PBEsol gives Ti6WO12 (R-3) a formation energy per atom of -2.79 eV/atom.
PBEsol predicts that AgPbSeF (P4/nmm) (under biaxial strain of -1.5% in the (001) plane, other dimensions fixed) has a calculated Eg (direct) of 1.565 eV.
rMS-RPBEl predicts that Sr6SeSTe4 (C2/m) (remark: doubtful: it includes the strain energy of another functional's geometry) has a formation energy per atom of -1.88 eV/atom.
r2SCAN gives InGa3PSb3 (P3m1) (+1% uniaxial strain along [0001]) a lowest ω_opt(Γ) (< 0 if imaginary) of 32.76 cm^-1.
r2SCAN predicts that CaZn2 (Imma) has a volume per atom of 20.6 A^3/atom.
HSEsol gives La6MoO12 (R-3) (at 2 gigapascals) a calculated Eg of 3.68 eV.
PBEsol+D3(BJ) predicts that ordered Hg0.25Zn0.75S (Cm) (at 2 gigapascals) has a volume per atom of 19.6 A^3/atom.
HISS predicts that Hg4Se3Te (Cm) has a volume per atom of 30.2 A^3/atom.